InSmS3 (#62) was studied in HSE06, where its theoretical density equals 5.73 g cm⁻³ and its formation energy with respect to competing phases equals 80 meV atom⁻¹. In the lab, InSmS3 (orthorhombic, Pbam) shows a density of 5.04 g/cm³ (X-ray density).